| compound | symmetry | theory | real relative permittivity (n² − k²) at 633 nm | optical dielectric constant (imaginary part, 633 nm) |
|---|---|---|---|---|
| Y<sub>4</sub>RhIn | F-43m, no. 216 | DFT-r2SCAN | 5.6 | 16 |